L12 TiIr3, neutral point defect V_{Ti}, Ti-rich conditions by DFT (r2SCAN) -> defect formation energy 5.8 eV
hexagonal Y2Si3O9 (space group P63/mcm, hexagonal) by DFT (r2SCAN) -> shear modulus 42 GPa, Young's modulus 114 GPa
Ag8Zn3CoSc4F28 (space group P-1), (1-10) surface by DFT (r2SCAN) -> surface energy 0.6 J/m²
orthorhombic calcium tin oxide Ca3Sn2O7 (space group Cmc21, orthorhombic) by DFT (r2SCAN) -> calculated least direct gap 3.50 eV